Calculated properties

When HfSeTe (P3m1) is calculated with DFT-r2SCAN, the near-Fermi-level density of states (DOS, window half-width ≈ 0.4 eV) is 0.158 states/eV per atom.
When Ti substituting for Mn in YMnB4 (Pbam) (1 in 8) is calculated with DFT-r2SCAN (remark: doubtful: the cell isn't fully relaxed), the near-Fermi-level density of states (DOS, window half-width ≈ 0.4 eV) is 0.227 states/eV per atom, the spin polarisation in the vicinity of the Fermi level is 9.56 %, the total spin moment per cell is 10.36 Bohr magnetons and the max. atomic spin moment ms is 2.135 Bohr magnetons.
When Mg5BeNiO8 (Immm) is calculated with DFT-HSE06, the average nearest-neighbor distance around Be (CN = 6) is 1.973 Å.
When Y2BiTe (R-3m) is calculated with DFT-HSE06, the near-Fermi-level density of states (DOS, window half-width ≈ 0.4 eV) is 0.377 states/eV per atom.
When Fe3Pt2Ni5 (P4/mmm) is calculated with SevenNet-0 (machine-learned potential), the GH is 58.00 GPa, the isotropic Young's modulus in the Voigt–Reuss–Hill (VRH) scheme is 160.5 GPa, the second-order elastic constant C11 is 360.6 GPa, the second-order elastic constant C12 is 128.2 GPa, the second-order elastic constant C13 is 201.0 GPa and the second-order elastic constant C33 is 292.2 GPa.
When an isolated sheet of Hf3Ti2Se10 (C2/m) (2 layers thick) is calculated with HSE06+D3, the calculated minimum direct band gap is 0.699 eV.
We ran DFT-PBEsol on a neutral Au-on-Pt antisite (next to 1 Au and 11 Pt) in Pt8Au (I4/mmm) (27-atom cell, Pt-rich) and found that its formation energy is -0.10 eV.
We ran DFT-r2SCAN on CaCo2SiP (100) (I4mm) (film thickness 7.6 Å) and found that its near-Fermi-level density of states (DOS, window half-width ≈ 0.2 eV) is 0.739 states/eV per atom.
When the (101) surface of MgSc2Ge2 (P4/mbm) (12.0 Å film) is calculated with DFT-r2SCAN, the mean nearest-neighbor separation is 2.644 Å, the distance between the top and bottom atomic planes of the slab is 11.09 Å and the shortest interatomic distance d_min is 2.464 Å.
We ran rev-vdW-DF2 on Br substituting for Ge (site 2 of 2) in 4H-Ge (P63/mmc) (1 in 32) (remark: doubtful: it includes the strain energy of another functional's geometry) and found that its ΔE_sub is 0.76 eV.
We ran TM on a neutral C_i center in Zr3TaS8 (R-3m) (24-atom cell, μi = μi(pure element)) (remark: doubtful: it includes the strain energy of another functional's geometry) and found that its formation energy is 2.16 eV.
When In2PSb (C2) is calculated with DFT-HSE06, the volume is 30.0 Å³/atom.
When Zr2V2CuAg3Ga8 (Fmm2) is calculated with DFT-r2SCAN, the theoretical density is 7.715 g/cm3, the mean nearest-neighbor separation is 2.715 Å, the cell parameter a is 7.678 Å, the length of lattice vector b is 7.709 Å, the lattice constant c is 17.88 Å and the average nearest-neighbor distance around Cu (CN = 12) is 2.822 Å.
When TiMnCoSn (F-43m) is calculated with optB86b-vdW, the calculated ε(lowest unoccupied) − ε(highest occupied) is 0.057 eV.
We ran DFT (LDA) on a Br_Se center (site 2 of 2) in Pb6SSe2Te3 (P3m1) (substituted fraction x = 1/8) and found that its calculated largest energy gap near the Fermi level is 0.399 eV and its calculated ε(lowest unoccupied) − ε(highest occupied) is 0.000 eV.
We ran DFT-PBEsol on a neutral Ca_i center in Ca2AlO4 (I4/mmm) (35-atom cell, μi = μi(pure element)) and found that its formation energy is -4.10 eV.
When Bi substituting for Zr (6-fold site) in Zr3AlC2 MAX phase (P63/mmc) (1 in 18) is calculated with DFT-r2SCAN, the cell parameter a is 3.358 Å, the lattice constant c is 20.04 Å, the mean dopant-site bond length (CN = 6) is 2.558 Å and the volumetric strain based on volume per atom is 1.920 %.
We ran DFT-PBEsol on a neutral Cd-on-Zn antisite in Mg2CdZnTe4 (Cm) (32-atom cell, from the pure elements) and found that its formation energy is -0.02 eV.
We ran rev-vdW-DF2 on Ba4Bi7Sb (P2/m) (remark: doubtful: it includes the strain energy of another functional's geometry) and found that its excess enthalpy over a mechanical mixture of Fd-3m BaBi2 and Fd-3m BaSb2 is 1.265 meV/atom.
We ran r²SCAN+SOC on TaIr8Al27 (C2/m) (intermediate pair configuration) (remark: doubtful: it includes the strain energy of another functional's geometry) and found that its E_int of the pair (< 0 for attraction) is 0.537 eV.
When CaBi2O4 (001) (C2/m) (film thickness 6.1 Å) is calculated with DFT-HSE06, the mean nearest-neighbor separation is 2.145 Å, the distance between the top and bottom atomic planes of the slab is 3.929 Å and the shortest interatomic distance d_min is 2.088 Å.
We ran optB88-vdW on Ga substituting for Al in double perovskite Sr2AlTaO6 (Fm-3m) (1 in 4) (remark: doubtful: it includes the strain energy of another functional's geometry) and found that its ΔE_sub is 3.68 eV.
When HfNi6Ge6 (10-11) (P6/mmm) (film thickness 3.8 Å) is calculated with DFT-PBEsol, the calculated energy gap is 0.00 eV.
We ran DFT-HSE06 on the (001) surface of SiN2 (Pa-3) (11.1 Å film) and found that its ionization potential (IP) is 6.67 eV.
When Y2Rh2Zn (100) (C2/c) (film thickness 4.8 Å) is calculated with HSE12s, the vacuum work function is 2.92 eV.
When RhIr3 (Fmmm) is calculated with DFT-r2SCAN, the B0 is 356 GPa.
When NiV2O6 (Amm2) is calculated with DFT-HSE06, the calculated energy gap is 3.19 eV.
We ran DFT-HSE06 on a Sb_Sn center (site 2 of 2) in NbPd12Sn3 (P4/mmm) (substituted fraction x = 1/6) and found that its near-Fermi-level density of states (DOS, window half-width ≈ 0.4 eV) is 0.299 states/eV per atom.
We ran SG4 on Ag2In3Sn2 (C2/m) (remark: doubtful) and found that its near-Fermi-level density of states (DOS, window half-width ≈ 0.2 eV) is 0.358 states/eV per atom.
When Hf5Ru4Co (110) (P4/mmm) (film thickness 4.5 Å) is calculated with DFT-PBEsol, the near-Fermi-level density of states (DOS, window half-width ≈ 0.2 eV) is 0.649 states/eV per atom.
When a Cr_Al center in beta-Al2TiO5 (Cmcm) (25% Cr doping) is calculated with DFT (LDA), the total spin moment per cell is 3 Bohr magnetons and the max. atomic spin moment ms is 2.872 Bohr magnetons.
When a neutral V_Al center in Ba3Au4Al4 (I-42m) (33-atom cell, μi = μi(pure element)) is calculated with PET-OMAD-S (machine-learned potential), the formation energy is 1.02 eV.